## LaRh2Al3 (space group Cmcm)
the RPA on formation and cohesion (on PBEsol's orbitals) results
formation energy in the random phase approximation: -0.85 eV/atom

## Sc2Pt2Sn (space group P3m1)
the RPA on formation and cohesion (on PBEsol's orbitals) results
remark: from white Sn
formation energy in the random phase approximation: -1.14 eV/atom

## BaAl2Te4 (space group P4/nbm)
the RPA on formation and cohesion (on PBEsol's orbitals) results
formation energy in the random phase approximation: -1.10 eV/atom
cohesive energy in the random-phase approximation: 3.49 eV/atom

## ZrCu2Zn (space group Fm-3m)
the RPA on formation and cohesion (on PBEsol's orbitals) results
remark: from hcp Zr
formation energy in the random phase approximation: -0.25 eV/atom

## Y2SbAs (space group R-3m)
the RPA on formation and cohesion (on PBEsol's orbitals) results
formation energy in the random phase approximation: -1.53 eV/atom
cohesive energy in the random-phase approximation: 4.92 eV/atom

## Cs2TlBiBr6 (space group R-3)
the RPA on formation and cohesion (on PBEsol's orbitals) results
formation energy in the random phase approximation: -1.37 eV/atom
cohesive energy in the random-phase approximation: 2.58 eV/atom

## anti-Ruddlesden–Popper Ca4As2O (space group I4/mmm)
the RPA on formation and cohesion (on PBEsol's orbitals) results
formation energy in the random phase approximation: -1.86 eV/atom
cohesive energy in the random-phase approximation: 3.87 eV/atom

## Pd3Ge (space group I4/mcm)
the RPA on formation and cohesion (on PBEsol's orbitals) results
formation energy in the random phase approximation: -0.46 eV/atom
cohesive energy in the random-phase approximation: 4.02 eV/atom

## Li5Ca3MnN6 (space group P21/m)
the RPA on formation and cohesion (on PBEsol's orbitals) results
remark: from α-Mn
formation energy in the random phase approximation: -0.65 eV/atom

## Heusler Au2ZrIn
the RPA on formation and cohesion (on PBEsol's orbitals) results
remark: from hcp Zr and fcc In
formation energy in the random phase approximation: -0.52 eV/atom

## CrB-type ScSi (space group Cmcm)
the RPA on formation and cohesion (on PBEsol's orbitals) results
formation energy in the random phase approximation: -0.81 eV/atom
cohesive energy in the random-phase approximation: 4.80 eV/atom

## MgRh6As4 (space group P-6m2)
the RPA on formation and cohesion (on PBEsol's orbitals) results
remark: from grey As
formation energy in the random phase approximation: -0.56 eV/atom

## IrAgIn4 (space group I4/mcm)
the RPA on formation and cohesion (on PBEsol's orbitals) results
remark: from fcc In
formation energy in the random phase approximation: -0.12 eV/atom

## Pt3Pb2Se2 (space group R-3m)
the RPA on formation and cohesion (on PBEsol's orbitals) results
formation energy in the random phase approximation: -0.31 eV/atom

## hexagonal Laves phase ZrAl2
the RPA on formation and cohesion (on PBEsol's orbitals) results
remark: from hcp Zr
formation energy in the random phase approximation: -0.56 eV/atom
measured: formation enthalpy = -40.8 kcal/mol (298 K)

## Li2SrSn (space group Fm-3m)
the RPA on formation and cohesion (on PBEsol's orbitals) results
remark: from white Sn
formation energy in the random phase approximation: -0.54 eV/atom

## WC-type NbN
the RPA on formation and cohesion (on PBEsol's orbitals) results
formation energy in the random phase approximation: -1.21 eV/atom
measured: NbN (phase not stated): formation enthalpy = -59 kcal/mol (298 K)

## Ba2H2Te (space group I4/mmm)
the RPA on formation and cohesion (on PBEsol's orbitals) results
formation energy in the random phase approximation: -1.19 eV/atom
cohesive energy in the random-phase approximation: 3.26 eV/atom

## Zr3In (space group Pm-3m)
the RPA on formation and cohesion (on PBEsol's orbitals) results
remark: from hcp Zr and fcc In
formation energy in the random phase approximation: -0.30 eV/atom

## BaHg2Sn2 (space group P4/nmm)
the RPA on formation and cohesion (on PBEsol's orbitals) results
remark: from white Sn
formation energy in the random phase approximation: -0.47 eV/atom

## NbMo3 (space group Immm)
the RPA on formation and cohesion (on PBEsol's orbitals) results
formation energy in the random phase approximation: -0.09 eV/atom